Simulation summary

1. hydroxylated (101) face of α-cristobalite SiO2 with 4.9 OH nm⁻² present as single silanols, band of the symmetric Si-N stretch of N bonded to two C and Si (mixed with the Si-C stretch of CH3 bonded to Si; symmetric N-C stretch of CH3 bonded to N; one mode per cell) at the reacting site after the step O-H* + SiMe2(NMe2)2 → O-SiMe(NMe2)2* + CH4, cell area 1.6 nm²: r²SCAN+rVV10 (remark: the product may have lower forms) average length of the stretching bonds 1.737 Å, Cartesian interatomic force constant along the bond 18.8 eV/Å²